First-principles data

We ran r²SCAN+U on ZrVO₄ (I4₁/a) and found that its electron mass (in the ab plane) is 1.4 m_e and its electron mass (along c) is 18 m_e.
We ran r2SCAN meta-GGA on TaNb₂ (I4/mmm) and found that its energy of formation is 0.00 eV/atom.
We ran r²SCAN+rVV10 on BaAg2SiTe3Se (P1) and found that its field gradient Vzz (Se) is 24.4 ×10²¹ V/m² and its field gradient's asymmetry (Se) is 0.69.
We ran r²SCAN+rVV10 shifted to the HSE06 gap on C₉H₁₀HoN₃O₉ (P-1) and found that its refractive index at 589 nm (at 45° from a) is 1.55, its refractive index at 589 nm (at 16° from c) is 1.84 and its refractive index at 589 nm (at 56° from b) is 1.95.
When C16H14F3N5O (P21) is calculated with r²SCAN+rVV10 shifted to the HSE06 gap, the refractive index at 589 nm (at 28° from a) is 1.58, the refractive index at 589 nm (along b) is 1.80 and the refractive index at 589 nm (at 17° from c) is 1.81.
When Co₂Pd₂O₇ (Fd-3m) is calculated with r²SCAN+U, the theoretical band gap is 0.00 eV.
When Tl₃SeI (P6₃/mmc) is calculated with r²SCAN+rVV10, the distance to the next valence band is 0.43 eV.
When Rb₄CePm₃S₈ (R-3m) is calculated with HSE06 hybrid DFT (remark: 4f levels left out), the theoretical band gap is 2.85 eV.
When La₄BiTe₃ (Cmmm) is calculated with r²SCAN+rVV10, the absorption of a small sphere in water (400 to 700 nm) is 13 μm²/μm³ and the absorption of a small sphere in water (700 to 1350 nm) is 20 μm²/μm³.
We ran r²SCAN+rVV10 on Tl4ScBr7 (C2/m) and found that its hole mass (along b) is 0.87 m_e, its hole mass (at 24° from the normal to the ab plane) is 1.2 m_e and its hole mass (at 6° from [10−1]) is 2.5 m_e.
We ran r²SCAN + SOC on TlSnCl₃ (thallium trichlorostannate) (R-3) and found that its valence spin splitting is 0.00 meV, its valence spin splitting coefficient α is 0.00 eV Å, its conduction spin splitting is 0.00 meV and its conduction spin splitting coefficient α is 0.00 eV Å.
When La₂Pd₃Zn₅ (Ibam) is calculated with r2SCAN meta-GGA, the interband ε2 (3 eV) is 7.9 and the interband ε2 (5 eV) is 5.6.